formula & space group & case & method & remark & result \\
\hline
L12 YIn$_3$ & - & (111)-oriented surface, 8.1 Å film & PBE & doubtful & density of states N(E) averaged over approximately E$_F$ ± 0.2 eV 0.654 states/eV per atom \\
MoSn$_3$O$_8$ & Cmmm, No. 65 & - & PBEsol & - & density of states N(E) averaged over approximately E$_F$ ± 0.4 eV 0.259 states/eV per atom; spin polarization around the Fermi energy 33.70 %; Hill shear modulus 87.21 GPa; isotropic Young's modulus in the Voigt–Reuss–Hill (VRH) scheme 226.6 GPa; maximum atom-resolved spin moment 0.681 μB \\
WGeSi & Ibam, No. 72 & (100)-oriented surface, 8.0 Å film & PBEsol & - & density of states N(E) averaged over approximately E$_F$ ± 0.2 eV 0.661 states/eV per atom \\
Pd2GeSi & Pmn21 & (100) surface, 3.5 Å film & PBE & - & surface energy γ 1.1 J/m² \\